{"compound": "a-InGaZnO4 at a low density of 5.24 g/cm³", "system": "In atom (bonded to 6 O; 3.83 Å from the defect) at an O vacancy holding two H (charge 0; as two H on metals; the missing O was bonded to 2 Ga and 1 Zn; nearest metals Ga at 1.9 Å, Zn at 2.1 Å, Ga at 2.2 Å, In at 3.4 Å and Ga at 3.7 Å)", "method": "LAK on r²SCAN geometries", "remark": "such values missed their lab check, which had only other elements; a learned potential made the glass; the sign means little, as η is near 1", "quadrupole coupling constant C_Q of ¹¹⁵In [MHz]": 192}